formula, system, method, remark, result
"free-standing ZrO2 slab (parent phase: polar orthorhombic Pca21, orientation: (100), cation layers: 6)", "polar axis c, 1×2 cell, bare, 1 Y for Zr and 1 interstitial H per 51 Å² cell, dopants in the second cation layer", r²SCAN+rVV10, not checked against measurements; the doped film is only metastable; includes a move of the H to the surface, solution energy for uptake of bixbyite Y2O3 and H2O and release of monoclinic ZrO2 -0.862 eV per Y; change in E_vac(dopant side) − E_vac(far side) due to doping -1.39 eV
vacuum-separated Hf0.5Zr0.5O2 (111) slab containing 6 cation layers and constructed from the monoclinic structure (space group P21/c), "Hf and Zr in alternate planes, bare, 2 Y on Hf sites and 1 O vacancy per 49 Å² cell, dopants in the outermost cation layer", r²SCAN+rVV10, not checked against measurements, dopant formation energy with bixbyite Y2O3 as source and monoclinic HfO2 as sink -0.328 eV per Y; change in E_vac(dopant side) − E_vac(far side) due to doping -0.33 eV
"free-standing HfO2 slab (parent phase: polar orthorhombic Pca21, orientation: (111), cation layers: 6)", "polarization ∥ c, OH⁻ on +P and H⁺ on −P, 1 of each per 45 Å² cell, with 2 Y_Hf and 1 O vacancy, dopants placed mid-slab", PBEsol on r²SCAN+rVV10 geometries, not checked against measurements, dopant formation energy with bixbyite Y2O3 as source and monoclinic HfO2 as sink 0.317 eV per Y
free-standing wurtzite (P6_3mc) GaN(0001) slab with 7 cation layers, "2×2 surface cell, positive face with 3 OH⁻ added, negative face with 3 H⁺ added, 1 Y replacing Ga per 35 Å² cell, located in the positive face's outermost cation layer", PBEsol on r²SCAN+rVV10 geometries, not checked against measurements, solution energy (taking up rock-salt YN and giving off wurtzite GaN) -1.414 eV per Y
free-standing wurtzite (P6_3mc) AlN(0001) slab with 7 cation layers, "2×2 slab, 3 OH⁻ on the positive face and 3 H⁺ on the negative face, 1 Y on the Al sublattice per 33 Å² cell, in the outermost cation layer next to the H⁺-covered face", r²SCAN+rVV10, not checked against measurements; includes a lasting rearrangement of the host, solution energy (taking up rock-salt YN and giving off wurtzite AlN) 2.593 eV per Y